Calculated properties

aqueous [Co(C2H5O7P2)(H2O)4]⁻, octahedral, quartet, ligand bound by 2 phosphoryl O, protonated at alcohol O and phosphoryl O; ligand, in any protonation state: 1-hydroxyethane-1,1-diphosphonate by ωB97M-V/SMD//B3LYP-D4 with no outer waters → E_HOMO -9.268 eV, orbital energy of the possibly diffuse LUMO 0.642 eV, implicit-solvent free energy of solvation -451.7 kJ mol⁻¹, magnitude of the dipole moment with the center of mass as origin 21.91 D
Mo in Im-3m, free-standing 1.18 nm diameter [111] nanowire, 19 atoms per repeat by PBEsol + non-self-consistent spin-orbit coupling on rescaled r2SCAN geometries → density of states at the Fermi level 0.956 states/(eV atom)